DFT results

crystal; space group; theory; enthalpy of mixing ΔH_mix from the C2/m end members Rb6ClBr5 and Rb6IBr5 [meV per atom]
Rb12IClBr10; #12; r²SCAN; -0.254